TM run on thallium monochloride (space group #225), (110) surface, 11.2 Å film finished: CBM depth below vacuum = 3.24 eV
DFT-PBEsol run on Ti3InN (space group #166) finished: unit-cell parameter a = 5.884 Å, c = 7.148 Å
WC run on TiAuAl (space group #107), (110) surface, 8.3 Å film finished: average DOS within approximately ±0.2 eV of the Fermi level = 0.938 states/eV per atom
DFT (r2SCAN) run on MgZn3O4 (space group #63), (110) surface, 11.0 Å film finished: valence band maximum below the vacuum level = 5.50 eV